| Compound | Case | Theory | Remark | Result |
|---|---|---|---|---|
| AlN | Mg(Al)–Hᵢ center, lowest-energy structure taken separately for each charge | HSEsol | not checked against measurements | lowest principal value of the elastic dipole (positive if it expands the crystal) (charge +1, Fermi level at the valence band top) 6.1 eV; middle principal value of the elastic dipole (positive if it expands the crystal) (charge +1, Fermi level at the valence band top) 10.1 eV; highest principal value of the elastic dipole (positive if it expands the crystal) (charge +1, Fermi level at the valence band top) 12.1 eV |
| Si | As(Si)–Oᵢ center, lowest-energy structure taken separately for each charge | DD-r2SCAN | - | lowest principal value of the elastic dipole (positive if it expands the crystal) (charge +1, Fermi level at the valence band top) 3.5 eV; middle principal value of the elastic dipole (positive if it expands the crystal) (charge +1, Fermi level at the valence band top) 3.8 eV; highest principal value of the elastic dipole (positive if it expands the crystal) (charge +1, Fermi level at the valence band top) 18.7 eV |
| hexagonal La₂O₃ | Si(La)–V(La) center, lowest-energy structure taken separately for each charge | r2SCAN meta-GGA | not checked against measurements | lowest principal value of the elastic dipole (positive if it expands the crystal) (charge -2, Fermi level at the valence band top) -11.4 eV; middle principal value of the elastic dipole (positive if it expands the crystal) (charge -2, Fermi level at the valence band top) -6.3 eV; highest principal value of the elastic dipole (positive if it expands the crystal) (charge -2, Fermi level at the valence band top) -0.1 eV |
| 4H-SiC | Hᵢ, lowest-energy structure taken separately for each charge | DD-r2SCAN | not checked against measurements | lowest principal value of the elastic dipole (positive if it expands the crystal) (charge -1, Fermi level at the valence band top) 2.2 eV; middle principal value of the elastic dipole (positive if it expands the crystal) (charge -1, Fermi level at the valence band top) 2.2 eV; highest principal value of the elastic dipole (positive if it expands the crystal) (charge -1, Fermi level at the valence band top) 7.0 eV |